Calculated properties

| formula | symmetry | system | theory | remark | result |
|---|---|---|---|---|---|
| amorphous In-Ga oxide (In:Ga = 1:2) | - | O atom (bonded to 1 In and 2 Ga; 3.81 Å from the defect) at interstitial H (charge +1; as a hydroxyl; nearest metals Ga at 2.5 Å, In at 2.6 Å, Ga at 2.6 Å, In at 2.7 Å and In at 2.9 Å) | LAK on r2SCAN geometries | such values missed their lab check; a learned potential made the glass | nuclear quadrupole coupling constant C_Q of ¹⁷O 4.58 MHz |
| defect complex of an oxygen vacancy and an added hydrogen atom near the a-SiO2/a-InGaZnO4 heterointerface | - | 6.4 Å into the amorphous InGaZnO4 from interface 1 | DFT-HSE06 | one site in one model; the defect moves or rebonds away from this site; a lower structure may be missing; the passivant doesn't stay bonded at the defect; includes a wider rearrangement of the stack; an unsure charge correction; its depth differs with its charge; not checked against measurements | E_reaction (passivation, H2 reservoir) at EF = E_midgap of amorphous InGaZnO4, negative for exothermic -1.69 eV |
| theta-Al2O3 | C2/m | vacancy of O, on the O site with 3 Al neighbours at a mean 1.83 Å, net spin 0 μB at charge +2 and 1 μB at charge +1 | DFT-r2SCAN | one charge is never the lowest (negative U) | configuration coordinate displacement ΔQ for the +2/+1 transition 6.47 amu^½ Å; peak atomic displacement for the +2/+1 charge-state pair 1.14 angstrom |
| boron nitride (BN) | F-43m, #216 | complex formed by an O-for-N substitution and a Si-for-B substitution (O_{N}–Si_{B}), charge +1, spin 1/2, about Cs symmetry, nucleus: O with 2 B at 1.51 Å and 1 Si at 1.66 Å, part of the defect, 2.09 Å from the atom with the most spin | r2SCAN on HSE06 geometries | this charge is never the stable one; in a test radical the isotropic part was over 25% off the all-electron value | ¹⁷O isotropic hyperfine coupling constant -258 MHz; anisotropic ¹⁷O hyperfine coupling constant b (A∥ = a + 2b) -17.2 MHz |
| C on O's site with added H near the interface of amorphous HfO2 on amorphous InGa3Zn2O8 | - | 1.9 Å into the amorphous InGa3Zn2O8 from interface 1 | DFT-HSE06 | one site in one model; includes a wider rearrangement of the stack; a lower state of another sort isn't counted; its depth differs with its charge; not checked against measurements | binding energy of H relative to a free H atom (positive if bound), charge state +3 before and after binding 2.62 eV |
| the gas-phase abstraction Al(CH3)3 + O → Al(CH2)(CH3)2 + OH | - | - | ωB97X-D3(BJ) | - | activation entropy ΔS‡ at 298 K and 1 bar (triplet pathway, relative to isolated reactants) -111.5 J/(mol K); zero-point energy contribution to the activation enthalpy relative to the separated reactants on the triplet pathway -14.0 kJ mol⁻¹ |
| two-step (AB) thermal ALD of W on single-crystal W(110), A = WOCl4, B = N2H4 | - | doses: 10 Pa for 2 s then 100 Pa for 10 s, with 5 s purges | a mean-field microkinetic model on r2SCAN+rVV10//rev-vdW-DF2 (worse than guessing on published processes) | this model missed its lab check; saturation is unsure, as dense layers rebuild the surface; no growth of W, with solid W17O47 favoured; that may be false, as this functional puts deposition too far uphill | net areal density of W atoms added per cycle at 400 °C 0.00 atoms/nm² |
| HZO (HfZrO4) | Pc, #7 | complex formed by a C-for-O substitution and a Si-for-Hf substitution (C_{O}–Si_{Hf}), polar orthorhombic phase, Hf and Zr in alternate (001) planes, charge -2, at a 4-fold site of O, C1 symmetry, local vibrational mode: the highest of 3 | DFT-r2SCAN | its lab check passed, but had no case like this; the structure may be metastable in r2SCAN | harmonic vibrational frequency shift on substituting ³⁰Si for the defect's ²⁸Si -3.6 1/cm; Δω_harm (¹²C→¹³C at defect C) -22.1 1/cm; Δω_harm (¹⁶O → ¹⁸O at an O site 1.70 Å from the defect Si) -6.2 1/cm |